{"formula": "Bi2PtNiO8", "sg": "P2/m, #10", "case": "antimony substituting for bismuth, 1 in every 4 substituted", "xc": "HSEsol", "net μ_spin per cell [μ_B]": 4, "highest spin magnetic moment among all atomic sites [μ_B]": 1.720}
{"formula": "CdI2-type zirconium ditelluride", "case": "rhenium substituting for zirconium, 1 in every 9 substituted", "xc": "rVV10", "remark": "doubtful", "net μ_spin per cell [μ_B]": 1.403}
{"formula": "cubic zirconium vanadate", "sg": "Pa-3, #205", "case": "lutetium substituting for zirconium, 1 in every 4 substituted", "xc": "r²SCAN+rVV10", "net μ_spin per cell [μ_B]": 1, "highest spin magnetic moment among all atomic sites [μ_B]": 0.062}
{"formula": "chalcopyrite silver aluminum sulfide", "case": "tungsten substituting for silver, 1 in every 8 substituted", "xc": "r2SCAN meta-GGA", "net μ_spin per cell [μ_B]": 5, "highest spin magnetic moment among all atomic sites [μ_B]": 2.743}
{"formula": "TiSi4C5", "sg": "I-4, #82", "case": "neutral vacancy on the titanium sublattice, 40-atom simulation cell", "xc": "AM05", "net μ_spin per cell [μ_B]": 2, "highest spin magnetic moment among all atomic sites [μ_B]": 0.203}
{"formula": "ordered WSe1.5Te0.5", "sg": "Pmm2, #25", "case": "bismuth substituting for tellurium, 1 in every 4 substituted", "xc": "DFT-LDA", "remark": "doubtful: the moment doesn't fit the electron count, so bands are partly filled on this k-mesh", "net μ_spin per cell [μ_B]": 0.607, "highest spin magnetic moment among all atomic sites [μ_B]": 0.120}
{"formula": "Mg2Zn4S5Te", "sg": "P3", "case": "In substituting for Mg (4-fold site), 1 in 6", "xc": "vdW-DF-cx", "net μ_spin per cell [μ_B]": 0.926, "highest spin magnetic moment among all atomic sites [μ_B]": 0.311}
{"formula": "MnSb2S4", "sg": "P-1, #2", "case": "chlorine substituting for sulfur (site 2 of 4), 1 in every 16 substituted", "xc": "TM", "remark": "not the ground state; doubtful: the moment doesn't fit the electron count, so bands are partly filled on this k-mesh", "net μ_spin per cell [μ_B]": 20.18, "highest spin magnetic moment among all atomic sites [μ_B]": 4.314}
{"formula": "SrPS3", "sg": "P21/c, #14", "case": "tin substituting for phosphorus, doped with 12.5% tin", "xc": "AM05", "net μ_spin per cell [μ_B]": 1, "highest spin magnetic moment among all atomic sites [μ_B]": 0.190}
{"formula": "kesterite-type ZnCu2GeTe4", "case": "vanadium substituting for germanium, 1 in every 4 substituted", "xc": "r²SCAN+rVV10", "remark": "doubtful: the moment doesn't fit the electron count, so bands are partly filled on this k-mesh", "net μ_spin per cell [μ_B]": 1.908, "highest spin magnetic moment among all atomic sites [μ_B]": 2.082}
{"formula": "NaCs2AsBr6", "sg": "Fm-3m, #225", "case": "neutral vacancy on the bromine sublattice, 30-atom simulation cell", "xc": "DFT (PBEsol)", "net μ_spin per cell [μ_B]": 1, "highest spin magnetic moment among all atomic sites [μ_B]": 0.469}
{"formula": "SrTlSCl", "sg": "R3m", "case": "neutral Cl vacancy, 28-atom cell", "xc": "HSEsol", "net μ_spin per cell [μ_B]": 1, "highest spin magnetic moment among all atomic sites [μ_B]": 0.026}